Computed values

Q: What does DFT (PBEsol) give for PdLiKF6 (space group P312, trigonal)?
A: The elastic constant C33 is 41.02 GPa, the elastic constant C44 is 14.72 GPa, the Poisson's ratio (Hill average) is 0.298, the longitudinal speed of sound in a polycrystal is 3.753 km/s, the transverse speed of sound in a polycrystal is 2.011 km/s and the elastic Debye temperature is 270.0 K.

Task: estimate the r2SCAN meta-GGA result for AlZnRh2 (space group Fm-3m, cubic) (-1% strain applied along the [001] axis).
Answer: volume 13.2 Å³ per atom

Task: estimate the r2SCAN+rVV10 result for Pt3Mo (space group Pmmm, orthorhombic).
Answer: density of states within about 0.2 eV of the Fermi level 0.671 states/eV per atom and mean Fermi velocity 5.696 10⁵ m/s

Q: What does r2SCAN+D3(BJ) give for CTe2 (space group Pa-3, cubic) (under 6 GPa pressure)?
A: The volume is 26.2 Å³ per atom.

Q: What does PET-OMAD-S (machine-learned potential) give for Cu3AgIr (space group Cm, monoclinic) ((001) in-plane biaxial strain of +2.4%) (remark: without LO-TO splitting)?
A: The highest zone-center phonon is 242 cm⁻¹.

Task: estimate the r2SCAN meta-GGA result for W3V5 (space group Cmmm, orthorhombic).
Answer: density 11.81 g/cm³, mean distance to the nearest neighbour 2.629 Å, lattice constant a 6.096 Å, lattice constant b 8.616 Å, lattice constant c 4.315 Å and mean distance from the V site to its first shell of neighbours 2.734 Å

Task: estimate the vdW-DF2 result for TlKH2Br4 (space group I422, tetragonal).
Answer: formation energy -1.05 eV per atom

Task: estimate the DFT (PBEsol) result for HfVB2 (space group Amm2).
Answer: density of states within about 0.2 eV of the Fermi level 0.423 states/eV per atom, mean Fermi velocity 3.965 10⁵ m/s, shear modulus (Hill average) 182.5 GPa, Young's modulus (Hill average) 433.4 GPa, Drude plasma energy (mean over directions) 4.231 eV and resistivity times mean free path, ρλ (mean over directions) 11.82 10⁻¹⁶ Ω m²

Task: estimate the DFT (PBEsol) result for In3BiO7 (space group Cmcm).
Answer: volume 12.8 Å³ per atom

Q: What does DFT (PBEsol) give for Au3PtSr2 (space group R-3m, rhombohedral)?
A: The density of states within about 0.2 eV of the Fermi level is 0.514 states/eV per atom, the shear modulus (Hill average) is 27.74 GPa, the Young's modulus (Hill average) is 75.92 GPa, the elastic constant C11 is 122.8 GPa, the elastic constant C12 is 83.68 GPa and the elastic constant C13 is 73.54 GPa.

Q: What does RS-DDH give for AlAg2NaCl6 (space group R3, rhombohedral)?
A: The theoretical smallest direct gap is 5.564 eV.

Q: What does PET-OMat-S+D3(BJ) (machine-learned potential) give for In2CdGeSbAs3 (space group Cm, monoclinic)?
A: The transverse speed of sound in a polycrystal is 2.090 km/s and the elastic Debye temperature is 227.8 K.